First-principles data

formula & symmetry & system & functional & remark & result \\
\hline
amorphous SiO2 with 4.1 F per nm² & - & ligand transfer F* + Si(CH3)4 → CH3* + SiF(CH3)3, which hands CH3 to a top Si atom (originally bonded to 3 O and 1 F), 1.45 nm² cell & RPBE//r2SCAN+rVV10 & not checked against measurements; one patch of a glass that a learned potential made & pre-reaction adsorption energy, negative for a bound state 0.47 eV; reaction energy ΔE = E(separated products) − E(separated reactants) -0.23 eV; reaction energy from the separated reactants to the adsorbed products, before desorption 1.40 eV; product desorption energy -1.63 eV \\
TaC (tantalum monocarbide) & Fm-3m, No. 225 & Si randomly substituted for Ta, 5.8 per 100 lattice sites, or 12% of the Ta sites & GGA-PBEsol & - & g(EF), electronic density of states per atom at the Fermi level 0.28 states/(eV atom) \\
1T-rhodium ditelluride & - & r2SCAN structure & LAK & without dispersion, so weakly bound layers or chains may lie too far apart & specific Sharvin conductance, (0001) plane 0.423 ×10¹⁵ S/m²; specific Sharvin conductance, (10-10) plane 0.594 ×10¹⁵ S/m²; specific Sharvin conductance, (11-20) plane 0.592 ×10¹⁵ S/m²; specific Sharvin conductance, (10-11) plane 0.548 ×10¹⁵ S/m² \\
protolytic elimination of HCl from RhCl(CO)₂ + HCOOH to form Rh(HCOO)(CO)₂ in the gas phase & - & - & r2SCAN-D4//ωB97X-D3(BJ) & the same calculation in ωB97M-V missed its lab check on transition metals' reaction enthalpies & enthalpy of reaction at 298 K -35.7 kJ/mol \\
clean (110) surface of RuAl & - & surface Al atom (bonded to 6 Ru and 3 Al, and to C and Mo of the adsorbate; 0.1 Å below the adsorbate-free surface's top heavy atom) beside reacted Mo(CO)6 (split into C5MoO5 (on Al and Ru) and CO (on Al and Ru)), coverage 1.00 per nm² & r2SCAN ΔSCF on r2SCAN+rVV10 geometries & its lab check passed, but had no case like this; its calibration, in a metal, may not carry over; other products may be lower & EB(Al 2p3/2) (EF = 0, calibrated to one experimental line) 72.33 eV \\
monoclinic hafnia & P2₁/c, No. 14 & Ru substituting for Hf (RuHf) & r2SCAN meta-GGA & the spin is unsure & number of unpaired spins in charge state +3 1; number of unpaired spins in charge state +2 2; number of unpaired spins in charge state +1 3; number of unpaired spins in charge state 0 2; number of unpaired spins in charge state -1 1; number of unpaired spins in charge state -2 0.0 \\
polar o-phase (Pca21) ZrO₂ containing uncompensated O vacancies at a site concentration of 4.69% & - & stress-free, Zr32O61 cell, uniform polarization reversal with oxygen crossing the cation planes, through Pbcm & r2SCAN meta-GGA & the same calculation in r2SCAN+rVV10 missed its lab check; real films switch at far lower fields & ideal coercive field from the steepest point of the switching energy profile, forward 12.8 MV/cm; Ec (intrinsic, max. path slope, backward) 12.5 MV/cm \\
beta-silicon nitride & - & Nb substituting for Si (NbSi), charge +1 & r2SCAN meta-GGA & - & N Bader charge (mean of 4 atoms, 1.9 Å from defect centre) -1.98 e; Bader effective charge of an individual N atom at a distance of 2.9 Å from the defect center -2.30 e; Si Bader charge (mean of 3 atoms, 3.0 Å from defect centre) 3.09 e; Si Bader charge (mean of 2 atoms, 3.1 Å from defect centre) 3.08 e; Si Bader charge (mean of 3 atoms, 3.2 Å from defect centre) 3.08 e; Bader effective charge of an individual N atom at a distance of 3.2 Å from the defect center -2.31 e \\
splitting of CCHCHC(C)CHC* into co-products CCHCHCC* and CHC* on the (211) face of rhodium & - & - & r2SCAN+rVV10//rev-vdW-DF2 & the same calculation in rev-vdW-DF2 missed its lab check; the slab's lower magnetic state isn't used & activation energy from the adsorbed reactant 1.18 eV \\
Ta on the Si site at the (011) twin boundary in C54 TiSi₂ & - & substituting for Si 2.0 Å from the boundary plane, one solute atom per 1.13 nm², with a the shortest axis and c the longest & r2SCAN meta-GGA & not checked against measurements & energy change on moving the solute from a substitutional site in bulk TiSi₂ to the segregation site 0.05 eV \\
gaseous OsF & - & name: osmium monofluoride & B2GP-PLYP-D3(BJ)//ωB97X-D3(BJ) & not checked against measurements; includes a large, rough spin-orbit shift & ionisation energy (vertical) 8.91 eV; adiabatic ionisation energy 8.90 eV; EA_v 1.40 eV; adiabatic electron affinity (EA_a) 1.64 eV \\
InAs (F-43m) with C on 3.7% of the As sites (6.6×10²⁰ cm⁻³) & - & periodic array of neutral dopants, at the undoped r2SCAN+rVV10 lattice, no spin-orbit coupling & TASK on r2SCAN geometries & not checked against measurements & no. of itinerant holes per dopant atom 1 \\
hydroxylated (001) surface of anatase TiO₂ with 4.7 terminal OH groups per nm² & - & surface O atom (bonded to Ti, and to In of the adsorbate; accepting an H bond from O; 0.1 Å below the adsorbate-free surface's top heavy atom) beside the adsorbed product of the step O-H* + InMe3 → O-InMe2* + CH4, coverage 0.78 per nm² & r2SCAN ΔSCF on r2SCAN+rVV10 geometries & its lab check passed, but had no case like this; the real surface's full reconstruction is left out; the product may have lower forms & O 1s core-electron binding energy (CEBE) from the adsorbate-free substrate's vacuum level on a scale anchored to one measured line 535.39 eV; O 1s core-level shift with respect to the substrate line -0.27 eV; ΔBE_initial(O 1s) vs. substrate peak -0.55 eV; O 1s final-state shift vs. the substrate line 0.28 eV \\
clean (100) surface of MgO & - & reaction Mg* + GeCl4(g) → [1 Ge in Mg's place, with 2 Cl adsorbed]* + MgCl2(g) at a top Mg atom (originally bonded to 5 O), 1.41 nm² cell & rev-vdW-DF2//r2SCAN+rVV10 & not checked against measurements & reaction energy of the conversion 0.60 eV \\
GaN & P63mc & wurtzite structure, under a constant hydrostatic pressure of 8 GPa, in tension along [2-1-10], other stresses relaxed, stress and strain counted from the hydrostatic state & r2SCAN meta-GGA & - & σ_true (tension, ε = 15%) 33.8 GPa; σ_true (tension, ε = 17.5%) 36.7 GPa; σ_true (tension, ε = 20%) 38.6 GPa; σ_true (tension, ε = 22.5%) 39.1 GPa; σ_true (tension, ε = 23.8%) 38.3 GPa \\
FCC Cu (111)/B32 LiAl (110) heterostructure & - & listed from the bottom up, matched at 10:2 surface cells, strained by up to 1.2%, each crystal's close-packed rows turned from the last one's by 6° & r2SCAN + Landauer transport & this method missed its lab check on sharp joins of pure metals; an idealized interface; sensitive to the cell, as the crystal has few channels & areal resistance 10.7 fΩ m²; mean electron reflectivity seen from the lower Cu 93.5 %; R̄ for electrons incident from the upper LiAl 62.0 %; ballistic Landauer conductance per unit area 0.07234 ×10¹⁵ S/m² \\